Computed values

According to PBEsol, one layer of pseudomorphic Ir on Rh(111) (remark: the added element's arrangement is assumed) has a d-band center of surface-layer Ir relative to the Fermi level of -2.26 eV.